Simulation summary

According to r2SCAN + T-matrix and Boltzmann transport, the point defect Se_{C} in 3C-silicon carbide (F-43m) (defect charge +2, carrier-phonon scattering not included) (remark: this method missed its lab check on dopants that give free carriers; the defect's scattering is probably a little low; may not be converged in the phonon mesh) has a lattice thermal conductivity (LTC) with 1 × 10^17 defects/cm^3 at T = 300 K of 502 W/(m K), a κ_lat(300 K) at a defect concentration of 1×10¹⁸ cm⁻³ of 481 W/(m K), a lattice heat conductivity for 1 × 10¹⁹ defects per cubic centimeter at 300 K of 389 W/(m K) and a phonon thermal conductivity at 300 K and a defect density of 1 × 10²⁰ cm⁻³ of 216 W/(m K).